Calculated properties

[rev-vdW-DF2] HfCpCl3 adsorbed on Si-terminated HfSi(210) (axes b < c < a) (remark: this method missed its lab check on binding energies): Gibbs free energy change on adsorption (harmonic) at 200 °C and 10 Pa = -0.85 eV, Gibbs free energy change on adsorption (harmonic) at 300 °C and 10 Pa = -0.55 eV, Gibbs free energy change on adsorption (harmonic) at 400 °C and 10 Pa = -0.25 eV
[DD-r²SCAN] 4H-SiC, fluorine–vacancy complex (F_{C}–V_{C}), both defects at cubic (k) sites of the C sublattice, net magnetic moment 1 μB when the charge is 0 and 0 μB when it is -1: acceptor level (-1/0) above Ev = 2.41 eV, acceptor level (-1/0) below Ec = 1.10 eV
[RPBE] interfacial Cr in the Ir(111)/Ti-TiN(111) coincidence interface (Ti-terminated TiN), Γ = 1/1.02 atoms/nm², 16:13 interface supercell, twisted by 13.9°, TiN lattice strained 0.8% and 0.8% (remark: the same calculation in r2SCAN missed its lab check; an idealized interface, with no sites tried inside the TiN; the conductor would break within itself first): free-surface minus interface segregation energy per solute atom (Rice-Wang, negative = embrittling), with the solute on the Ir fracture surface = -0.37 eV
[LAK on r²SCAN geometries] hexagonal wurtzite-phase CdS, space group P6₃mc (No. 186), with I on 6.25% of the S sites (1.2×10^21 cm^-3), neutral dopants in a periodic supercell, lattice constants fixed at the undoped r2SCAN+rVV10 values, without SOC (remark: not checked against measurements): dopant-induced VB edge shift (host-core reference) = -0.033 eV, Bloch spectral weight of the VB edge = 90 %, fraction of the valence band edge state on iodine = 1.3 %, ΔEC on doping (host-core aligned) = -0.043 eV, unfolded weight at the conduction band edge Ec = 96 %, I character at the bottom of the conduction band = 1.4 %
[rev-vdW-DF2] bilayer of α-In2Se3-type Ga2Te3 (fourfold side down) in AbBcA BaAcB stacking, atomic planes listed from the bottom, A/B/C for anions and a/b/c for cations (remark: not checked against measurements; rough, as the gap is nearly or fully closed; a layer's own planes slip at some shifts, so it may keep its form only by symmetry): Δφ (electrostatic potential in vacuum, above minus below) = -838.6 mV, wavenumber of the rigid-layer shear mode = 11.5 cm⁻¹, ω_LBM (rigid layers) = 19.9 cm⁻¹
[r²SCAN+rVV10//rev-vdW-DF2] SiIOH adsorbed on tetragonal MoSi2(110) with mixed Mo/Si termination (remark: the same calculation in rev-vdW-DF2 missed its lab check; some starts fell apart, so it may be short-lived): E_form using H2O, SiH4, HI and H2 gases as references = -2.96 eV
[r²SCAN+rVV10] fluorine-passivated β-Ga2O3(010) with 11.6 fluorine atoms per nm², ligand transfer F* + AlCl(CH3)2 → Cl* + AlF(CH3)2, which hands Cl to a top Ga atom (originally bonded to 3 F and 2 O), 1.37 nm² surface cell (remark: this method missed its lab check on barriers; a higher saddle may lie on the way; a lower path may exist; a more strongly bound state lies off this path; the ligand ends on another atom; the surface is metastable, as it has a lower form): overall activation energy with desorption included, taken as the largest climb from any state to a later one = 1.87 eV
[rev-vdW-DF2] CoCp(CO)2 adsorbed on Si-terminated CoSi2(111) precovered with 6.1 Co per nm², surface cell area 1.49 nm² (remark: an adsorbed state may be short-lived; it may split as it lands): net QTAIM charge on the adsorbate = -0.40 e, work-function difference between the surface with and without the adsorbate = 0.02 eV, highest harmonic vibrational frequency of the adsorbate = 3140 cm⁻¹
[optB88-vdW//rev-vdW-DF2] hydrogen adatom on Si-terminated WSi2(112) (tetragonal) bearing 4.8 preadsorbed CH3 groups per square nanometre, surface cell area 1.24 nm² (remark: the same calculation in rev-vdW-DF2 missed its lab check on clean surfaces): formation energy referenced to gas-phase H2 = -0.32 eV, E_ads − E_ads(clean surface), positive if weaker = 0.26 eV
[r²SCAN] m-ZrO2, nitrogen interstitial, spin-polarized, total moment 0 μB at charge state +1 and 1 μB at charge state 0, not the lowest-energy structure but a metastable one at charge state +1 (remark: a lower electronic state was found; one charge is never the lowest (negative U); one vibration describes it poorly; from an extrapolated curve; such barriers missed their lab check, and real ones can be far lower): classical barrier for electron capture at charge state +1 (configuration-coordinate diagram) = 0.29 eV
[BEEF-vdW on rescaled rev-vdW-DF2 geometries] subsurface interstitial P under the stepped Ru(10-15) surface, 1.0 P atoms/nm², most stable site 2.15 to 4.3 Å deep (remark: the same calculation in rev-vdW-DF2 missed its lab check on pure metals; metastable, as a structure with a displaced host atom lies over 1 eV lower): P absorption energy E_abs referenced to gas-phase PH3 − 3/2 H2 (negative values are exothermic) = 3.02 eV, energy difference ΔE with respect to P at the surface adsorption site = 5.76 eV
[HSE06] baddeleyite-type HfO2, tungsten–vacancy complex (W_{Hf}–V_{Hf}), charge -3, spin 1/2, about C1 symmetry, nucleus: O with 3 Hf at 2.08 to 2.27 Å and 1 W at 2.31 Å, 2.31 Å from the atom with the most spin: isotropic ¹⁷O HFCC = -3.64 MHz, electron–nuclear dipolar coupling constant T for ¹⁷O (A∥ = A_iso + 2T) = -3.08 MHz, ¹⁷O NQCC = -1.18 MHz, nuclear quadrupole coupling asymmetry η = 0.59, ∫(ρ↑ − ρ↓) dV over the atom's Voronoi cell = 0.026 electrons, integrated p spin density inside the atomic PAW sphere = 0.006 electrons
[harmonic transition-state theory on optB88-vdW//rev-vdW-DF2] Rh(100): cyclo[CH(O)CHCH2CH2CHCH]* → cyclo[CH(O)CHCHCH2CHCH]* + H* (remark: the same calculation in rev-vdW-DF2 missed its lab check on barriers): log10 k_fwd (s⁻¹) at 200 °C = 10.5, log10 k_fwd (s⁻¹) at 300 °C = 10.9, log10 k_fwd (s⁻¹) at 400 °C = 11.1, lg(k_rev/s⁻¹) at 300 °C, site-normalised, unit coverages = 5.9
[PBEsol on HSE06 geometries] wurtzite GaN (space group P63mc), Be on Ga's site, charge 0, spin 1/2, about C3v symmetry, nucleus: Ga with 4 N at 1.95 to 1.97 Å, 5.13 Å from the atom with the most spin, mean of 3 alike (remark: the isotropic part lacks core polarization): gallium-69 contact hyperfine constant = -6.73 MHz, anisotropic part (A∥ − a_iso)/2 of the ⁶⁹Ga hyperfine interaction = 2.02 MHz
[r²SCAN] Ti (space group No. 194), mode I cleavage on (10-11), cut across the 1.86 Å interlayer gap (remark: in r2SCAN the structure is unstable, or nearly so, even before it's strained; r2SCAN probably overstates the clean faces' magnetism): decohesion energy without relaxation at a separation of 1.4 Å beyond the equilibrium interplanar spacing = 2.195 J m-2, decohesion energy without relaxation at a separation of 1.9 Å beyond the equilibrium interplanar spacing = 2.949 J m-2, decohesion energy without relaxation at a separation of 2.6 Å beyond the equilibrium interplanar spacing = 3.624 J m-2, decohesion energy without relaxation at a separation of 3.6 Å beyond the equilibrium interplanar spacing = 4.032 J m-2, rigid separation energy in the large-separation limit = 4.132 J m-2
[RPBE//rev-vdW-DF2] reaction Ti(CH3)Cl3* + H* → TiCl3* + CH4* on Al-terminated γ-TiAl(110) precovered with 8.8 H per nm², surface cell area 1.37 nm²: ΔE‡ from the separately adsorbed reactants = 0.86 eV, coverage-induced shift of the transition-state energy from its clean-surface value, both relative to the gas phase = -0.42 eV
[r²SCAN] amorphous In-Ga-Zn oxide (In:Ga:Zn = 1:1:4), Ga atom (bonded to 4 O and 1 H; to 5 O without the defect; 1.74 Å from the defect) at an O vacancy holding one H (charge -1; as H on metal; the missing O was bonded to 2 Ga and 2 Zn; nearest metals Zn at 1.3 Å, Ga at 1.9 Å, Ga at 2.4 Å, Zn at 2.5 Å and Zn at 2.9 Å) (remark: such values missed their lab check; a learned potential made the glass; metals trap two of the electrons, and in HSE06 such forms are almost never as stable as charge +1): nuclear quadrupole coupling constant C_Q of ⁷¹Ga = -8.5 MHz, asymmetry parameter of the nuclear quadrupole interaction = 0.51
[r²SCAN+rVV10] bare TiN(100), S atom (bonded to C, and to Ti of the surface) of intact adsorbed COS, coverage 0.86 per nm²: sulfur–carbon bond length = 1.72 Å, S–Ti bond length to the surface = 2.60 Å, height above the topmost non-hydrogen atom of the adsorbate-free surface = 2.4 Å
[RPBE on r²SCAN geometries] Al2Au (space group No. 225), substitutional indium impurity at the gold site, rich limits from the elemental reference phases or the onset of spontaneous vacancy formation, neglecting secondary compound phases (remark: not checked against measurements): solution energy of In under Au-rich conditions, relative to bulk In = 2.36 eV, solution energy of In under Al-rich conditions, relative to bulk In = 1.11 eV
[PBEsol] Pt (space group No. 225), close-packed B-type step (triangular microfacet) on the (111) surface, unreconstructed monolayer-high step modeled by a (221) vicinal slab with 8.0 Å terraces, site-averaged over Pt having 9 neighbors within a radius of 3.32 Å: outward relaxation perpendicular to the vicinal surface relative to the bulk-terminated position = 0.01 Å, average bond length change relative to bulk = -1.0 %, εd − EF (occupied states only) = -2.88 eV
[LDA] α-In2Se3-structured Ga2Se3 single layer, at -1% biaxial strain, in a form with both metals fourfold, on the polar form's lattice (remark: not checked against measurements; the gap closes away from the polar form, so it's sensitive to the k-mesh): total-energy difference E − E(polar) = 103.12 meV per 5-atom cell
[r²SCAN] AlRh (space group No. 221), V_Al–He complex, He coordinated by 8 Rh and 6 Al (remark: rough, from a coarse k-mesh): relaxation volume ΔV_rel = -2.4 Å3
[ωB97M-V/SMD//B3LYP-D4 with 12 explicit outer waters and a learned potential's vibrations] aqueous conversion of [La(C6H4O2)(OH)(H2O)4] (pentagonal bipyramidal, singlet, ligand bound by 2 phenolic O) to [La(C6H4O2)(OH)(H2O)4] (capped trigonal prismatic, singlet, ligand bound by 2 phenolic O), ligand, in any protonation state: catecholate (remark: not checked against measurements; unsure by about 10 kJ/mol): ΔG° at 25 °C = 12.0 kJ mol⁻¹
[r²SCAN-D4//ωB97X-D3(BJ)] gas-phase reaction Ir(hfac)(CO)2 + Al(CH3)3 → Ir(CH3)(CO)2 + Al(hfac)(CH3)2, hfac: hexafluoroacetylacetonate (remark: not checked against measurements): enthalpy of activation at 298 K (singlet pathway, from separated reactants) = 5.5 kJ mol⁻¹
[G0W0@ωB97X-D3(BJ)//ωB97X-D3(BJ)] gaseous MoCp2Br, name: bromobis(cyclopentadienyl)molybdenum (remark: not checked against measurements): ionization energy of occupied level 13, counted from the highest, degenerate levels grouped = 14.1 eV, ionization energy of occupied level 14, counted from the highest, degenerate levels grouped = 14.1 eV, ionization energy of occupied level 15, counted from the highest, degenerate levels grouped = 14.4 eV, ionization energy of occupied level 16, counted from the highest, degenerate levels grouped = 17.9 eV, ionization energy of occupied level 17, counted from the highest, degenerate levels grouped = 18.2 eV, ionization energy of occupied level 18, counted from the highest, degenerate levels grouped = 18.6 eV
[ωB97M-V/SMD//B3LYP-D4] reaction intermediate for cleavage of the Mo–O bond in MoO2(OH)-OMoO2OH (MoO3 cluster model) by NH3 in aqueous solution, 3 further explicit waters, etchant at 1 mol/L, a path on which the metal first binds the new group; at this point: with the bond whole and a new group other than water on the metal: WBI of the Mo–O bond to the leaving group = 0.80
[r²SCAN+rVV10//rev-vdW-DF2] adsorbed N2H4 on Mo(321) with preadsorbed N(CH3)2 at 3.6 per nm², surface cell area 1.11 nm² (remark: the same calculation in rev-vdW-DF2 missed its lab check on clean surfaces): Ead (negative = bound) = -1.32 eV, E_ads − E_ads(clean surface), positive if weaker = 0.73 eV
[harmonic transition-state theory on RPBE//rev-vdW-DF2] reaction Ti(N(CH3)2)3(Cp)* → Ti(N(CH3)2)3* + (Cp)* on Si-terminated C54-TiSi2(111) precovered with 4.4 I per nm², surface cell area 1.82 nm² (remark: the layer rearranges into a higher form than its reference, and a lower one may exist; only an estimate, as no saddle converged; may be too fast, as any rise to the separated fragments isn't counted): log10 of the reactive sticking coefficient at 300 °C, neglecting site blocking by the layer = -38.7
[r²SCAN] Hf on Si's site near the interface of pseudomorphic Si0.75Ge0.25 on Si(001), 2.1 Å into the Si0.75Ge0.25 from interface 1, at a site bonded to 4 Si, Fermi level at the VBM of Si0.75Ge0.25, against hcp Hf and Si (remark: one site in one model; not checked against measurements): E_form(q = 0) = 2.39 eV
[ωB97M-V//r²SCAN+rVV10] fivefold site on the (100) surface of ScF3, ligand transfer F* + HCl → Cl* + HF, which hands Cl to a top Sc atom (originally bonded to 5 F), 1.62 nm² surface cell (remark: not checked against measurements): energy of the deepest well located, relative to the separated reactants = -1.36 eV, ΔE from the most strongly bound state found to the isolated products = 1.34 eV
[r²SCAN] a-InGaZnO (In:Ga:Zn = 1:4:1), O atom (bonded to 2 Ga and 2 Zn; 3.67 Å from the defect) at an O vacancy holding one H (charge +1; as H on metal; the missing O was bonded to 3 Ga and 1 Zn; nearest metals Ga at 1.8 Å, Ga at 2.0 Å, Ga at 2.4 Å, Zn at 2.6 Å and Ga at 3.6 Å) (remark: such values missed their lab check; a learned potential made the glass): ¹⁷O quadrupolar coupling constant C_Q = -2.20 MHz, asymmetry parameter of the nuclear quadrupole interaction = 0.34
[ωB97X-D3(BJ)] transition structure for the gas-phase insertion reaction between Sn(CH3)4 and SiHCl to give Sn(SiHClCH3)(CH3)3, on the singlet potential energy surface: unsigned imaginary frequency νi = 283 cm⁻¹, sum of Hirshfeld charges on the atoms of the first reactant = 0.17 e